Calculations on the reaction Si3H8* → SiH3SiH2* + SiH3* on Ni-terminated δ-Ni2Si(100) (axes b < a < c) precovered with 5.7 Cl per nm² (cell cross-section 1.05 nm^2) with RPBE//rev-vdW-DF2 (remark: not checked against measurements; an adsorbed state may be short-lived; it may split as it lands; the layer rearranges into a higher form than its reference, and a lower one may exist; an adsorbate has partly split) yield a reaction energy relative to isolated adsorbed species, without coadsorbate interactions of -0.53 eV.

Calculations on gaseous Ni(MeCp)2 (name: bis(methylcyclopentadienyl)nickel) with binary-encounter-Bethe (BEB) theory on G0W0 levels//ωB97X-D3(BJ) (remark: not checked against measurements) yield an electron-impact ionisation rate coefficient for Maxwellian electrons at kT = 2 eV of 1.7e-15 m³/s, an electron-impact ionisation rate coefficient for Maxwellian electrons at kT = 3 eV of 9.8e-15 m³/s, an electron-impact ionisation rate coefficient for Maxwellian electrons at kT = 5 eV of 5.2e-14 m³/s and an electron-impact ionisation rate coefficient for Maxwellian electrons at kT = 10 eV of 2.5e-13 m³/s.

With RPBE//rev-vdW-DF2, we obtain for the reaction Al(acac)(CH3)* → Al(acac)* + CH3* on Al/Cu-terminated θ-CuAl2(101) (acac: acetylacetonate) (remark: this method puts whole depositions too far uphill) a reaction energy relative to isolated adsorbed species, without coadsorbate interactions of 0.57 eV.

With harmonic transition-state theory on RPBE//rev-vdW-DF2, we obtain for the reaction Sc(Me-amd)3* → Sc(CH3NC(CH3)NCH2)(Me-amd)2* + H* on Al/Sc-terminated Al3Sc(111) precovered with 6.9 H per nm² (2.03 nm² cell, Me-amd: N,N'-dimethylacetamidinate) (remark: the layer rearranges into a higher form than its reference, and a lower one may exist; the search may have missed a lower arrangement of the layer; may be too fast, as any rise to the separated fragments isn't counted; the reactant is unbound in this method, so this means little) a log10 of the forward rate constant in s⁻¹ at 200 °C of 1.4, a log10 of the forward rate constant in s⁻¹ at 300 °C of 3.5 and a log10 of the forward rate constant in s⁻¹ at 400 °C of 4.9.

With ωB97X-D3(BJ), we obtain for the gas-phase IrH(PF3)3 + NH3 → IrH2(NH2)(PF3)3 oxidative addition transition state (S = 0 pathway) an imaginary-mode wavenumber (magnitude) of 1380 cm^-1 and a Hirshfeld charge of the first reactant fragment of 0.04 e.

Calculations on Rh at the bcc Mo Σ13 (510)[001] symmetric tilt boundary (areal solute density 1/0.76 nm⁻²) with PBEsol (remark: only its sign in r2SCAN was checked against measurements) yield a Rice-Wang change in work of separation per solute atom, solute at its most stable site on either fracture surface (negative if embrittling) of -0.77 eV.

With r²SCAN+rVV10, we obtain for the band of the twist of CH2 bonded to two C (mixed with the rock of CH2 bonded to C and N; the lower in wavenumber of 2 such; one mode per cell) at the reacting site after the step O-H* + SiMe3(NC4H8) → O-SiMe2(NC4H8)* + CH4 on α-cristobalite SiO2(101) with 4.9 single silanols per nm² (1.6 nm² cell) (remark: such values missed their lab check in r2SCAN+rVV10; the product may have lower forms) a harmonic frequency of 1215 cm^-1.

With r²SCAN molecular dynamics, we obtain for the recoil ejection of Si from the surface of F-terminated Si(100)-(2×1) (one F per dimer atom) (Si kicked along the outward surface normal with 13.61 eV, bonded by 4 Si-Si bonds, 2.71 Å beneath the topmost atom, 1.18 nm² supercell, T = 0 K, single trajectory) a local magnetic moment in the atomic spheres of the Si at 5.68 fs of 0.00 μ_B, a local magnetic moment in the atomic spheres of the Si at 11.96 fs of 0.00 μ_B, a local magnetic moment in the atomic spheres of the Si at 17.87 fs of 0.00 μ_B, a local magnetic moment in the atomic spheres of the Si at 25.79 fs of 0.00 μ_B, a local magnetic moment in the atomic spheres of the Si at 34.72 fs of 0.02 μ_B and a local magnetic moment in the atomic spheres of the Si at 44.52 fs of 0.03 μ_B.

With RPBE//rev-vdW-DF2, we obtain for the reaction Rh(CH3C(O)CHC(CH2)O)(cod)* → Rh(cod)* + CH3C(O)CHC(CH2)O* on Rh(100) (cod: 1,5-cyclooctadiene) (remark: a bond is so stretched that an adsorbate may be little more than its pieces; the saddle has no imaginary mode on a rigid slab; the barrier may be too low, as DFT didn't follow the whole path) a transition-state energy relative to the adsorbed reactant of 0.48 eV.

Calculations on the saddle point of the gas-phase TaI5 + CH3CH(CH3)OH → Ta(CH3CH(CH3)O)I4 + HI protolysis step (S = 0 pathway) with ωB97X-D3(BJ) yield an imaginary-mode wavenumber (magnitude) of 903 cm^-1 and a Hirshfeld charge of the first reactant fragment of -0.04 e.

With TASK, we obtain for a normal Si–Si bond carrying an added O atom close to the Si(001)/Si4O5N2 interface (depth in a-Si4O5N2 = 0.1 Å, relative to interface 2) (remark: one site in one model; one charge is only metastable; the defect moves or rebonds away from this site; the same calculation in HSE06 missed its lab check) a defect level (+2/0) above EV of silicon of -0.74 eV and a defect level (+1/0) above EV of silicon of -1.34 eV.

Calculations on an O atom (neighbours In at 2.14 Å (which has 5 O), In at 2.15 Å (5 O), In at 2.26 Å (6 O), In at 2.40 Å (5 O); 2.37 Å from the defect) at an O vacancy (charge +2; the missing O was bonded to 4 In; nearest metals In at 2.1 Å, In at 2.2 Å, In at 2.5 Å, In at 2.6 Å and Zn at 3.4 Å) in amorphous In-Ga-Zn-O (In:Ga:Zn = 10:1:1) with r2SCAN (remark: such values missed their lab check; a learned potential made the glass) yield a ¹⁷O quadrupolar coupling constant C_Q of 4.27 MHz and an EFG asymmetry parameter η of 0.22.

Calculations on gaseous BCl2(NiPr2) (name: dichloro(diisopropylamino)borane) with ωB97X-D3(BJ) yield a q_Hirshfeld(B) of 0.15 e, a Hirshfeld charge per Cl atom of -0.10 e and a Hirshfeld partial charge on the N(CH(CH₃)₂)₂ ligand of 0.04 e.

Calculations on a Ga atom (bonded to 4 O; 3.77 Å from the defect) at an O vacancy with one H 2.5 Å away (charge -1; as H on metal; the missing O was bonded to 3 Ga; the metals nearest to the vacant site are Ga at 1.1 Å, Ga at 1.6 Å, Ga at 2.5 Å, Ga at 3.1 Å and Ga at 3.4 Å) in non-crystalline Ga2O3 with LAK on r²SCAN geometries (remark: such values missed their lab check; a learned potential made the glass; metals trap two of the electrons) yield a C_Q (e²qQ/h) of ⁷¹Ga of -16.9 MHz.

With HSE06, we obtain for a substitutional Ir impurity in α-germanium (charge state -1) (remark: rough, as its electronic state depends on the k-points) an Ir–Ge distance to the 4 nearest Ge neighbors of 2.36 Å.

With r²SCAN ΔSCF, we obtain for an In atom (with a share of the trapped electrons; neighbours O at 2.23, 2.29, 2.30 and 2.39 Å; nearest metal In at 3.07 Å; 1.78 Å from the defect) at an O vacancy with one H 2.2 Å away (charge -1; as H on metal; the missing O was bonded to 4 In; the metals nearest to the vacant site are In at 1.8 Å, In at 2.0 Å, In at 2.4 Å, In at 2.6 Å and In at 3.7 Å) in amorphous In-Ga-Zn-O (In:Ga:Zn = 3:1:1) (remark: not checked against measurements; a learned potential made the glass; it may ionize in a larger cell; metals trap two of the electrons, and in HSE06 such forms are almost never as stable as charge +1; without the cell's charged background, about 0.2 eV higher per unit of positive charge) an In 3d core-level shift (CLS) from the mean In binding energy in the pristine film of -0.21 eV.

Calculations on the aqueous reaction Si(OH)(CH3)2(OSiH3) + H2O2 → Si(OH)(CH3)2(OOH) + SiH3(OH) (undissociated molecules at 1 mol/L in pure water, no explicit solvent) with ωB97M-V/C-PCM//B3LYP-D4 (remark: checked against only a few measurements) yield a ΔG_rxn at 25 °C of 23.1 kJ/mol.

With r2SCAN, we obtain for an O atom (bonded to 2 Ga and 2 Zn; to 2 Ga and 1 Zn without the defect; 2.42 Å from the defect) at interstitial H (charge -1; as H on metal; nearest metals Ga at 1.7 Å, Zn at 1.7 Å, Ga at 2.4 Å, In at 2.9 Å and In at 2.9 Å) in amorphous In-Ga-Zn-O (In:Ga:Zn = 3:2:1) (remark: such values missed their lab check; a learned potential made the glass; usually not the lowest form at this charge; the sign means little, as η is near 1) a ¹⁷O quadrupolar coupling constant C_Q of 3.89 MHz and an EFG asymmetry parameter η of 0.95.

Calculations on a Ga atom (bonded to 4 O; 3.48 Å from the defect) at an O vacancy holding one H (charge +1; as H on metal; the missing O was bonded to 2 In and 2 Zn; nearest metals Zn at 2.0 Å, In at 2.1 Å, In at 2.4 Å, Zn at 2.5 Å and Zn at 3.5 Å) in amorphous In-Ga-Zn oxide (In:Ga:Zn = 2:1:3) with r2SCAN (remark: such values missed their lab check; a learned potential made the glass) yield a C_Q (e²qQ/h) of ⁷¹Ga of 14.4 MHz and an EFG asymmetry parameter η of 0.45.

Calculations on the Ga–S complex (Ga_As–S_As) in cubic gallium arsenide (charge 0, spin 1/2, about C1 symmetry, nucleus: Ga with 4 Ga at 2.37 to 2.52 Å, part of the defect and with the most spin) with r²SCAN on HSE06 geometries (remark: sensitive to the k-mesh; the isotropic part lacks core polarization; in a test radical the isotropic part was over 25% off the all-electron value) yield an isotropic hf interaction constant a of ⁶⁹Ga of -94.2 MHz and a ⁶⁹Ga anisotropic hyperfine parameter b (A∥ = a + 2b) of 76.4 MHz.

Calculations on Si2H6(ads) on Si-terminated t-WSi2(112) (Cl precoverage = 8.0 nm⁻²) (cell cross-section 1.24 nm^2) with rev-vdW-DF2 (remark: the surface itself rearranges; the layer has a lower arrangement that the search missed; may include a further rebuilding of the surface) yield a net atoms-in-molecules (AIM) charge of the adsorbate of 0.01 e, a change in surface work function after adsorption of 0.02 eV and a wavenumber of the stiffest harmonic adsorbate mode of 2172 cm^-1.

With r²SCAN with a full core hole, we obtain for an O atom (neighbours Ga at 1.82 Å (which has 3 O), Ga at 1.89 Å (5 O), In at 2.10 Å (6 O); 2.7 Å from the defect) at an O vacancy (charge 0; the missing O was bonded to 3 Ga; nearest metals Ga at 1.4 Å, Ga at 1.6 Å, Ga at 2.3 Å, In at 3.2 Å and In at 3.7 Å) in amorphous ternary oxide containing indium and gallium in a mole ratio of 1 to 2 (1 eV broadening applied, energy calibrant: measured ZnO peak) (remark: such values missed their lab check; a learned potential made the glass; includes a lasting rearrangement of the glass) an O K-edge XANES onset energy at σ = 0.25 Mb of 532.20 eV, an intensity-weighted mean energy of the O K-edge absorption (528–548 eV) of 539.06 eV, a location of the 1st of 4 maxima in the O K-edge absorption cross-section of 533.9 eV, an energy position of oxygen K-edge XANES peak 2 of 4 of 537.1 eV, an energy of the 3rd of 4 peaks in the O K-edge XAS spectrum of 539.1 eV and an oxygen K-edge absorption peak energy (4th of 4 peaks) of 543.1 eV.

With PBEsol ΔSCF on r²SCAN+rVV10 geometries, we obtain for a Ti atom (in C11H19O2Ti; bonded to 2 O and 5 C, and to O of the surface) of the adsorbed product of the step O-Ti(C5Me5)(OMe)2* + H2O → O-Ti(C5Me5)(OH)(OMe)* + MeOH (earlier: Ti(C5Me5)(OMe)3 binds at O-H and loses OMe as MeOH) on (001)-oriented anatase TiO2 after surface hydroxylation (4.7 × 10¹⁴ terminal OH groups/cm²) (surface coverage 0.78 nm⁻²) (remark: its lab check passed, but had no case like this; the real surface's full reconstruction is left out; its calibration, in a metal, may not carry over; the product may have lower forms; less sure for a transition metal in a compound) a Ti 2p3/2 BE (vs. E_vac of the adsorbate-free surface, one-point calibration to experiment) of 462.15 eV.

With r²SCAN with semicore states, we obtain for the 12 Ga atoms in amorphous In-Ga-Zn-O (In:Ga:Zn = 4:1:1) (melt-quench model no. 7, without defects) (remark: such values missed their lab check; a learned potential made the glass) a mean absolute ⁷¹Ga quadrupolar coupling constant C_Q over all sites of 17.2 MHz, a ⟨abs(C_Q)⟩ of ⁷¹Ga over the 9 sites with 4 Ga–O bonds each of 16.8 MHz and a ⟨abs(C_Q)⟩ of ⁷¹Ga over the 3 sites with 5 Ga–O bonds each of 18.7 MHz.

Calculations on an O atom (bonded to 2 Ga and 1 Zn; 3.45 Å from the defect) at an O vacancy (charge 0; the missing O was bonded to 2 Ga and 1 Zn; nearest metals Zn at 1.4 Å, Ga at 1.7 Å, Ga at 3.0 Å, Ga at 3.1 Å and Ga at 3.4 Å) in amorphous ternary oxide containing gallium and zinc in a mole ratio of 1 to 1 with HSE06 on r²SCAN geometries (remark: such values missed their lab check; a learned potential made the glass) yield a ¹⁷O quadrupolar coupling constant C_Q of 5.50 MHz.

With rev-vdW-DF2, we obtain for SiH2I2 on Si-terminated PtSi(011) (cell axes b < a < c) pre-covered with 10.1 F/nm² (cell cross-section 1.58 nm^2) (remark: this method missed its lab check on clean surfaces; the surface itself rearranges; the layer rearranges into a lower form than its reference; an adsorbed state may be short-lived; it may split as it lands; the layer has a lower arrangement that the search missed; may include a further rebuilding of the surface; it binds differently on the clean surface) a weakening of adsorption relative to the clean surface (positive if weaker) of 0.18 eV.

Calculations on an ordered monolayer of the thiol C11H25NS (R-SH → RS* + ½ H2, R = 11-aminoundecyl) on Ir(111) (clean surface) (3.93 molecules/nm², 1 per cell) with rev-vdW-DF2 yield a n(gauche) for the tail bonds of 0 per cell, a mean molecule–substrate bond count of 3 per molecule and an average length of the bonds between the molecule's sulfur and surface iridium of 2.56 Å.

With HSE06, we obtain for a Ga DB (N_3 back-bonds) with added Cl near the SiO2/GaN(1-100) interface (d_int = 0.6 Å (in GaN, from interface #1)) (remark: one site in one model) a net spin moment of the cell at charge 0 of 0.00 μ_B, a closest-neighbor bond length of the Cl atom, to Ga, charge state 0 of 2.147 Å and an IAO charge of the Cl atom, charge state 0 of -0.22 e.

With HISS, we obtain for the Zn–vacancy complex (Zn_Ga–V_Ga) in IGZO (No. 10) (cation-ordered structure, total magnetic moment 1 μB for q = -1 and 0 μB for q = -2) (remark: one charge is never the lowest (negative U); the spin is unsure; the pair isn't bound at some charges) a mass-weighted structural difference ΔQ = (Σ mi ΔR_i²)^½ between charge states -1 and -2 of 5.66 amu^½ Å and a maximum atomic displacement between charge states -1 and -2 of 0.53 Å.

Calculations on wurtzite-phase Al0.67Sc0.33N in which arsenic occupies 8.33% of the anion positions (σ = 0, single SQS configuration, Al32Sc16N44As4) with r²SCAN+rVV10 (remark: the same calculation in HSE06 missed its lab check) yield a calculated energy band gap (counting any defect levels) of 2.1 eV.

Calculations on the Ga–Sc complex (Ga_Mg–Sc_Mg) in magnesium oxide (No. 225) (charge -1, spin 1/2, about C2v symmetry, nucleus: Mg with 6 O at 2.09 to 2.16 Å, 2.88 Å from the atom with the most spin, mean of 4 alike) with HSE06 yield a ²⁵Mg NQCC of 2.61 MHz, an EFG asymmetry parameter η of 0.56, a spin-up minus spin-down electron count in the atom's Voronoi cell of 0.022 electrons, a net s-electron spin within the atom's projector augmented-wave sphere of 0.001 electrons, a net p-electron spin within the atom's projector augmented-wave sphere of 0.001 electrons and an integrated d spin density inside the atomic PAW sphere of 0.002 electrons.

Calculations on Al incorporated on the Y sublattice in cubic yttrium oxide (6-fold O-coordinated Y site, mean distance 2.28 Å, total magnetic moment 2 μB for q = +2 and 1 μB for q = +1) with DD-r²SCAN (remark: the host also self-traps holes; from an extrapolated curve; such barriers missed their lab check, and real ones can be far lower) yield a classical thermal barrier for hole capture from the 1D configuration-coordinate model, starting charge state +1 of 0.00 eV.